Computed values

r2SCAN+rVV10 gives cubic AcS (Fm-3m) an Ac 6d partial density of states at the Fermi level per eV per Ac atom of 0.78, an Ac 5f partial density of states at the Fermi level per eV per Ac atom of 0.17 and a S 3p partial density of states at the Fermi level per eV per S atom of 0.057.
r2SCAN predicts that tetragonal RhIrAl2 (P4/mmm) has a Rh 4d partial density of states at the Fermi level per eV per Rh atom of 0.53, an Ir 5d partial density of states at the Fermi level per eV per Ir atom of 0.33 and an Al 3p partial density of states at the Fermi level per eV per Al atom of 0.12.
r2SCAN gives orthorhombic HfTi2Ir2In3 (Amm2) a Hf 5d partial density of states at the Fermi level per eV per Hf atom of 0.27, a Ti 3d partial density of states at the Fermi level per eV per Ti atom of 0.48, an Ir 5d partial density of states at the Fermi level per eV per Ir atom of 0.11, an In 5s partial density of states at the Fermi level per eV per In atom of 0.015 and an In 5p partial density of states at the Fermi level per eV per In atom of 0.11.
r2SCAN predicts that Sc2Fe3Si5 (P4/mnc) has a Sc 3d partial density of states at the Fermi level per eV per Sc atom of 0.35, a Fe 3d partial density of states at the Fermi level per eV per Fe atom of 0.69 and a Si 3p partial density of states at the Fermi level per eV per Si atom of 0.12.
r2SCAN gives monoclinic Zr5W (Cm) a Zr 4d partial density of states at the Fermi level per eV per Zr atom of 1.08 and a W 5d partial density of states at the Fermi level per eV per W atom of 0.63.
r2SCAN predicts that Tl2Cu2SeS3 (C2) has a Tl 6s partial density of states at the Fermi level per eV per Tl atom of 0.00, a Tl 6p partial density of states at the Fermi level per eV per Tl atom of 0.001, a Cu 3d partial density of states at the Fermi level per eV per Cu atom of 0.028, a Se 4p partial density of states at the Fermi level per eV per Se atom of 0.020 and a S 3p partial density of states at the Fermi level per eV per S atom of 0.017.
r2SCAN predicts that trigonal LaYZn2Ga2 (P3m1) has a La 5d partial density of states at the Fermi level per eV per La atom of 0.26, a La 4f partial density of states at the Fermi level per eV per La atom of 0.020, an Y 4d partial density of states at the Fermi level per eV per Y atom of 0.27, a Zn 3d partial density of states at the Fermi level per eV per Zn atom of 0.007, a Ga 4s partial density of states at the Fermi level per eV per Ga atom of 0.003 and a Ga 4p partial density of states at the Fermi level per eV per Ga atom of 0.11.
r2SCAN gives monoclinic Ag2Ga3Al4 (C2/m) an Ag 4d partial density of states at the Fermi level per eV per Ag atom of 0.067, a Ga 4s partial density of states at the Fermi level per eV per Ga atom of 0.12, a Ga 4p partial density of states at the Fermi level per eV per Ga atom of 0.27 and an Al 3p partial density of states at the Fermi level per eV per Al atom of 0.22.
r2SCAN gives tetragonal ScZn2Si (P4/mmm) a Sc 3d partial density of states at the Fermi level per eV per Sc atom of 0.53, a Zn 3d partial density of states at the Fermi level per eV per Zn atom of 0.007 and a Si 3p partial density of states at the Fermi level per eV per Si atom of 0.14.
r2SCAN predicts that CaNi5Si3 (Cmcm) has a Ca 3d partial density of states at the Fermi level per eV per Ca atom of 0.28, a Ni 3d partial density of states at the Fermi level per eV per Ni atom of 0.44 and a Si 3p partial density of states at the Fermi level per eV per Si atom of 0.33.
r2SCAN+rVV10 predicts that trigonal thallous selenide (P-3m1) has a Tl 6s partial density of states at the Fermi level per eV per Tl atom of 0.007, a Tl 6p partial density of states at the Fermi level per eV per Tl atom of 0.032 and a Se 4p partial density of states at the Fermi level per eV per Se atom of 0.011.
r2SCAN predicts that rhombohedral Nb3Co8Zn (R3m) has a Nb 4d partial density of states at the Fermi level per eV per Nb atom of 1.07, a Co 3d partial density of states at the Fermi level per eV per Co atom of 1.15 and a Zn 3d partial density of states at the Fermi level per eV per Zn atom of 0.015.
r2SCAN+rVV10 gives CsRbTlBi (Imm2) a Tl 6s partial density of states at the Fermi level per eV per Tl atom of 0.025, a Tl 6p partial density of states at the Fermi level per eV per Tl atom of 0.31, a Bi 6s partial density of states at the Fermi level per eV per Bi atom of 0.006 and a Bi 6p partial density of states at the Fermi level per eV per Bi atom of 0.14.
r2SCAN gives Ca8NiPd2 (Cm) a Ca 3d partial density of states at the Fermi level per eV per Ca atom of 0.36, a Ni 3d partial density of states at the Fermi level per eV per Ni atom of 0.23 and a Pd 4d partial density of states at the Fermi level per eV per Pd atom of 0.065.
r2SCAN predicts that monoclinic Ca2RhTiO6 (P2_1/c) has a Ca 3d partial density of states at the Fermi level per eV per Ca atom of 0.040, a Rh 4d partial density of states at the Fermi level per eV per Rh atom of 2.05, a Ti 3d partial density of states at the Fermi level per eV per Ti atom of 0.045 and an O 2p partial density of states at the Fermi level per eV per O atom of 0.29.
r2SCAN gives orthorhombic DyFe2SiC (Cmcm) a Dy 5d partial density of states at the Fermi level per eV per Dy atom of 0.27, a Fe 3d partial density of states at the Fermi level per eV per Fe atom of 0.52, a Si 3p partial density of states at the Fermi level per eV per Si atom of 0.17 and a C 2p partial density of states at the Fermi level per eV per C atom of 0.15.
r2SCAN predicts that cubic La3AcH8 (Pm-3m) has a La 5d partial density of states at the Fermi level per eV per La atom of 0.75, a La 4f partial density of states at the Fermi level per eV per La atom of 0.077, an Ac 6d partial density of states at the Fermi level per eV per Ac atom of 0.66, an Ac 5f partial density of states at the Fermi level per eV per Ac atom of 0.11 and a H 1s partial density of states at the Fermi level per eV per H atom of 0.006.
r2SCAN predicts that cubic La4PtAl12 (Im-3m) has a La 5d partial density of states at the Fermi level per eV per La atom of 0.28, a La 4f partial density of states at the Fermi level per eV per La atom of 0.069, a Pt 5d partial density of states at the Fermi level per eV per Pt atom of 0.062 and an Al 3p partial density of states at the Fermi level per eV per Al atom of 0.13.
r2SCAN gives tetragonal Y3MgAu2 (P4/mmm) an Y 4d partial density of states at the Fermi level per eV per Y atom of 0.88 and an Au 5d partial density of states at the Fermi level per eV per Au atom of 0.083.
r2SCAN+rVV10 gives monoclinic CrSbSe4 (C2/m) a Cr 3d partial density of states at the Fermi level per eV per Cr atom of 0.11, a Sb 5s partial density of states at the Fermi level per eV per Sb atom of 0.041, a Sb 5p partial density of states at the Fermi level per eV per Sb atom of 0.020 and a Se 4p partial density of states at the Fermi level per eV per Se atom of 0.23.
r2SCAN gives tetragonal Rh2CoSb a Rh 4d partial density of states at the Fermi level per eV per Rh atom of 0.28, a Co 3d partial density of states at the Fermi level per eV per Co atom of 0.31, a Sb 5s partial density of states at the Fermi level per eV per Sb atom of 0.022 and a Sb 5p partial density of states at the Fermi level per eV per Sb atom of 0.17.
r2SCAN gives tetragonal Y2RuGa (P4/mmm) an Y 4d partial density of states at the Fermi level per eV per Y atom of 0.39, a Ru 4d partial density of states at the Fermi level per eV per Ru atom of 0.36, a Ga 4s partial density of states at the Fermi level per eV per Ga atom of 0.019 and a Ga 4p partial density of states at the Fermi level per eV per Ga atom of 0.34.
r2SCAN+rVV10 gives triclinic BaAg2VSe3S (P1) an Ag 4d partial density of states at the Fermi level per eV per Ag atom of 0.030, a Ba 5d partial density of states at the Fermi level per eV per Ba atom of 0.024, a V 3d partial density of states at the Fermi level per eV per V atom of 0.45, a Se 4p partial density of states at the Fermi level per eV per Se atom of 0.077 and a S 3p partial density of states at the Fermi level per eV per S atom of 0.071.
r2SCAN gives rhombohedral Mg2Ni3Ga2 (R-3m) a Ni 3d partial density of states at the Fermi level per eV per Ni atom of 0.41, a Ga 4s partial density of states at the Fermi level per eV per Ga atom of 0.044 and a Ga 4p partial density of states at the Fermi level per eV per Ga atom of 0.34.